Task: estimate the PBE+D3(BJ)-ATM result for BaSrHf2O6 (barium strontium hafnium oxide) [P4/mmm, No. 123] (-1% strain applied along the [010] axis).
Answer: atomic volume 14.3 Å³/atom

Task: estimate the PBE result for C5Si3Ta2 [R3m, No. 160].
Answer: atomic volume 12.0 Å³/atom

Task: estimate the MACE-MPA-0 (machine-learned potential) result for Sc5AlN6 (scandium aluminum nitride) [C2/m, No. 12] (-0.5% strain applied along the [100] axis).
Answer: atomic volume 11.0 Å³/atom

Q: What does MACE-MPA-0 (machine-learned potential) give for BiGaO3 (bismuth gallium oxide) [R3c, No. 161]?
A: The atomic volume is 12.6 Å³/atom.